{"compound": "an O vacancy with added H near the interface of amorphous HfO2 on amorphous Al2O3", "system": "0.9 Å into the amorphous Al2O3 from interface 1", "method": "hybrid DFT (HSE06)", "remark": "one site in one model; includes a wider rearrangement of the stack; this method missed its lab check", "defect level (+1/-1) above E_V of a-HfO2 [eV]": 4.49}